Calculated properties

The (01-1) surface of Cu2(SeO2)(SeO4)2 (P1) was studied in r²SCAN+U+rVV10 (remark: may be polar), where its surface energy equals 0.27 J/m2.
Within r2SCAN, B₂GaIrO₆ (R-3) is found to have a density of 7.06 g/cm³, an energy above competing phases of 62 meV/atom and a cohesive energy of 5.86 eV/atom.
Within r²SCAN+rVV10, Mg₂Si₂TeY₂ (P6₃/mmc) is found to have a bulk modulus of 64 GPa.
Within r2SCAN, Hf15MoC16 (P63/mmc) is found to have a volume of 12.3 Å³/atom.
Within r²SCAN+U, CuLi₂O₂ (Immm) is found to have a bulk modulus of 100 GPa.
Within r2SCAN, a (11-20) slab of stumpflite (PtSb) is found to have a surface energy of 0.69 J/m2.
Within r2SCAN, Ca3Si2O7 (Ima2) is found to have a net moment of 0.00 μB/atom.
Within r2SCAN, As₂C₃NaNb₄ (R-3m) is found to have a theoretical band gap of 0.00 eV.
Within r2SCAN, C₃MgMo₃ (Pm-3m) is found to have a shear modulus of 176 GPa and a Young's modulus of 436 GPa.
Within r²SCAN+rVV10, ZnI2 (P-3m1) is found to have a density of 5.55 g/cm³, an energy above competing phases of 98 meV/atom and a cohesive energy of 2.10 eV/atom. In experiments on ZnI2 (P-3m1), the density is 4.7 g/cm³ (CdI2 type) and the cohesive energy is 132 kcal/mol (CdI2 type).
PaOI3 (C2/m) was studied in r²SCAN+rVV10, where its volume equals 34.3 Å³/atom.
Mg₂SeTe (P-4m2) was studied in HSE06, where its complexity factor of the holes in HSE06 equals 0.9, its hole mass in HSE06, in the lightest direction equals 0.58 mₑ, its hole mass in HSE06, in the heaviest direction equals 1.59 mₑ, its least vertical distance from the holes' band to the next, near its edge, in HSE06 equals 0.17 eV, its assured complexity factor of the holes in HSE06 equals 0.9 and its assured density-of-states mass of the holes in HSE06 equals 0.68 mₑ.
NbO2 (I41/a) was studied in r2SCAN, where its shear modulus equals 89 GPa and its Young's modulus equals 236 GPa. Experimentally, NbO2 (tetragonal, I41/a) has a shear modulus of 97.7 GPa (298 K, Hill average from single-crystal constants, ultrasonic pulse).
Within a search for hops corrected in HSE06 (with a learned potential, which alone relaxed some or all structures), reidite (ZrSiO4) (I41/a) (ion: Cu, by: interstitial, directions: 1) is found to have a migration barrier for interstitial Cu along the easiest path, by HSE06 of 0.77 eV.
Within the study of doping limits (r²SCAN+rVV10, against HSE06's band edges), I₄O₃Y₄ (Pmm2) is found to have a p-type doping limit above the valence-band top of -0.26 eV and a n-type doping limit below the conduction-band bottom of -0.27 eV.
Within r2SCAN, Heusler CuNi₂Sn (110) (remark: on (110), next to Ni) is found to have a barrier to splitting adsorbed H2 in r2SCAN of 0.00 eV and a transition-state energy for splitting H2 in r2SCAN of -0.24 eV.
Within r²SCAN+rVV10, Ca₂Cl₅Cs (100) (Cmmm) is found to have a surface energy of 0.29 J/m2.
C₉NaNb₂Ta₇ (P4/mmm) was studied in r2SCAN, where its theoretical band gap equals 0.00 eV.
Co₃MoNi₈ (R-3m) was studied in r2SCAN, where its largest atomic moment equals 1.65 μB, its magnetisation equals 0.88 T, its size of the spin polarisation at Fermi level equals 46 % and its lead of parallel spins over the best other order equals 17 meV per magnetic atom.
Within r2SCAN, D024 Pd₃Ti (10-11) (P6₃/mmc) is found to have a surface energy of 1.98 J/m2.
Within HSE06, Cs₂Cu₂O₆SiTi (P2/c) is found to have a theoretical band gap of 2.73 eV.
Within r2SCAN, NaNi₂PbTe₂ (P6₃/mmc) is found to have a density of 7.47 g/cm³, an energy above competing phases of 110 meV/atom, a cohesive energy of 3.33 eV/atom and a states at Fermi level of 0.42 per eV per atom.
Hf₂N₂Te (001) (I4/mmm) was studied in PBEsol, where its surface energy equals 0.59 J/m2.
Within r2SCAN, Pd₁₆Si₇Zr₆ (R3m) is found to have a bulk modulus of 173 GPa.